Formula, Symmetry, Case, Method, Remark, Result
RbTaTeO6, Imma, (001)-oriented surface, r2SCAN, may be polar, surface energy σ 1.2 J m-2
NiCu26Ge3, Pm, -, PBEsol, -, G 50 GPa; Young modulus 136 GPa
Chevrel-phase Mo3Te4, -, -, r2SCAN, -, G 14 GPa; Young modulus 38 GPa
HgAlSiO4(OH), Pnma, (210)-oriented surface, r2SCAN, -, VBM depth below vacuum 6.9 eV